Calculated properties

formula, space group, case, theory, remark, result
Ti4O, Pm-3m, -, DFT-r2SCAN, -, V/N 14.3 A^3/atom
MoZn2Al, P4/mmm, -, PET-OMAD-S (machine-learned potential), -, C44 103.3 GPa; isotropic Poisson ratio (VRH) 0.294; vL (polycrystal) 5.565 km/s; polycrystalline shear wave velocity 3.007 km/s; Debye characteristic temperature from elastic data 414.2 K
D022 NbNi3, -, uniaxial [110] strain of +0.5%, r²SCAN+SOC, -, "density of states within about 0.2 eV of the Fermi energy 0.399 states/eV per atom; mean Fermi velocity ⟨vF⟩ 4.176 10⁵ m/s; E_strain 0.256 meV per atom; σ (uniaxial, tension positive) 1.340 GPa"
TiSnS3Se, Pm, -, HSE06+D3(BJ), doubtful, theoretical band gap Eg 0.30 eV
tetragonal AgCuIn2Te4, "I-42m, #121", -, DFT-r2SCAN, -, lowest optical-branch frequency at the BZ center (negative for an imaginary mode) 37.43 1/cm
tetragonal Sr2Mn2OS2F2, "I4/mmm, #139", -, SevenNet-l3i5 (machine-learned potential), -, lowest optical-branch frequency at the BZ center (negative for an imaginary mode) -77.21 1/cm
tetragonal AgGaSiSe4, "I-4, #82", -, TASK, -, directional harmonic mean hole mass ⟨1/mh*⟩⁻¹ 1.611 m0
tetragonal Ru2HfGe2, "I4/mmm, #139", -, DFT-PBEsol, -, incompressibility 189 GPa
rhombohedral Ba2AgCu, "R3m, #160", -3% equibiaxial strain in (11-20), HISS, -, density of states within about 0.2 eV of the Fermi energy 0.599 states/eV per atom; mean Fermi velocity ⟨vF⟩ 4.375 10⁵ m/s; E_strain 6.811 meV per atom; mean in-plane stress σ∥ (positive = tensile) -0.953 GPa
tetragonal TlInSeI6, "I-4, #82", -, TM, -, V/N 36.8 A^3/atom
monoclinic CaCu2Sn2, "C2/m, #12", -, MACE-MPA-0 (machine-learned potential), -, lowest optical-branch frequency at the BZ center (negative for an imaginary mode) 81.42 1/cm
TiTaV2Ge2, P4mm, -, PBEsol+SOC, -, theoretical band gap Eg 0.00 eV
trigonal Cd3Hg2Zn3S8, "P3m1, #156", -, PET-MAD-S 1.6+D3(BJ) (machine-learned potential), -, V/N 22.9 A^3/atom
trigonal CaMg5P4, "P-3m1, #164", -, vdW-DF3-opt2, -, Debye characteristic temperature from elastic data 469.5 K
rhombohedral Mg3Ga2O6, "R3m, #160", -1.6% equibiaxial strain in (0001), DFT-r2SCAN, -, static εr 10.0
PdCd2, P-3m1, -, SevenNet-0 (machine-learned potential), -, V/N 19.4 A^3/atom
tetragonal MgCuZn2, "I4/mmm, #139", -, DFT-HSE06, -, density of states within about 0.2 eV of the Fermi energy 0.206 states/eV per atom; mean Fermi velocity ⟨vF⟩ 12.71 10⁵ m/s
VRu2Zn, P4/mmm, at 12 GPa, DFT-PBEsol, -, density of states within about 0.2 eV of the Fermi energy 0.642 states/eV per atom; mean Fermi velocity ⟨vF⟩ 3.653 10⁵ m/s
rhombohedral VTi2Se6, "R-3, #148", -, r²SCAN+D3(BJ), -, crystallographic density Dx 5.407 g/cm³; mean NN distance 2.520 angstrom; unit-cell parameter a 6.041 angstrom; cell length c 18.09 angstrom; average distance from the V site to its 6 nearest neighbors 2.516 angstrom
rhombohedral Pd2CuSn4, "R-3m, #166", +1.6% equibiaxial strain in (10-10), DFT-HSE06, -, density of states within about 0.2 eV of the Fermi energy 0.293 states/eV per atom; E_strain 3.939 meV per atom; mean in-plane stress σ∥ (positive = tensile) 1.895 GPa
orthorhombic BaSi6N8O, "Imm2, #44", "biaxially strained by -3.6% in the (001) plane, cell otherwise fixed", DFT-PBEsol, -, static εr 12.1
tetragonal Zr2NiZn, "P4/mmm, #123", -, DFT-PBEsol, -, V/N 16.8 A^3/atom
trigonal VTa4TiC6, "P-3m1, #164", -, PET-OMAD-S (machine-learned potential), -, incompressibility 289 GPa
rhombohedral Ir2Cu2Ni, "R-3m, #166", -, optPBE-vdW, -, V/N 13.3 A^3/atom